DFT results

rev-vdW-DF2 predicts that the band of the Mo-Cl stretch of Cl bonded to Mo (mixed with the Mo-O stretch of OH bonded to Mo and Si; 2 modes per cell) at the reacting site before the step O-H* + O-MoCl4* → (O)2MoCl3* + HCl (earlier: MoCl5 binds at O-H and loses Cl as HCl) on amorphous SiO2 with 4.1 OH per nm² (1.5 nm² cell) (remark: one small patch, and a learned potential made the glass) has a ⟨d⟩ of the stretching bonds of 2.248 angstrom.